{"formula": "CoAl3", "sg": "Cmcm", "case": "neutral B interstitial, 24-atom cell", "xc": "DFT-r2SCAN", "density of electronic states g(E) within roughly 0.4 eV on either side of the Fermi level [states/eV per atom]": 0.325}